Crystal, System, Theory, Remark, "E_form, charge state +1 [eV]", "E_form, charge state -1 [eV]"
one F atom replacing one O atom in amorphous In-Ga-Zn oxide (In:Ga:Zn atomic ratio 1:1:4), "at an O site originally bonded to Zn at 1.94 Å, Zn at 1.99 Å, Zn at 2.01 Å, Zn at 2.02 Å, Fermi level at the conduction band minimum, against ½F2 and ½O2", HISS, a learned potential made the glass; not checked against measurements; one site in one model; may include the glass's own relaxation, -0.53, 0.62